## amorphous 3:1:1 indium-gallium-zinc oxide, O atom (bonded to 2 In and 2 Zn; 2.27 Å from the defect) at interstitial H (charge +1; as a hydroxyl; nearest metals In at 2.4 Å, In at 2.5 Å, In at 2.6 Å, Ga at 3.1 Å and In at 3.1 Å)
HSE06 on r2SCAN geometries results
remark: such values missed their lab check; a learned potential made the glass
¹⁷O C_Q: -3.39 MHz

## Sc2RuIn (P4/mmm, #123), at the r2SCAN equilibrium geometry
r2SCAN with spin–orbit coupling + Boltzmann transport with a constant mean free path results
remark: the same calculation in r2SCAN missed its lab check
Hall carrier density at 295 K from the absolute value of the average Hall coefficient: 1.23 ×10²² cm⁻³
Hall mobility per nm of mean free path at 295 K: 2.77 cm²/Vs

## low-density amorphous structure of InGaZnO4 at 5.53 grams per cubic centimetre, O atom (bonded to 1 In and 2 Ga; 3.06 Å from the defect) at an O vacancy holding one H (charge +1; as H on metal; the missing O was bonded to 2 In and 1 Zn; nearest metals In at 1.9 Å, In at 2.0 Å, In at 3.2 Å, Zn at 3.4 Å and In at 3.4 Å)
HSE06 on r2SCAN geometries results
remark: such values missed their lab check; a learned potential made the glass; includes a lasting rearrangement of the glass
¹⁷O C_Q: 6.31 MHz

## Σ29 (730)[001] symmetric tilt grain boundary in bcc Fe
r²SCAN results
remark: r2SCAN probably overstates its magnetism
nearest-neighbor Fe-Fe distance: 2.35 Å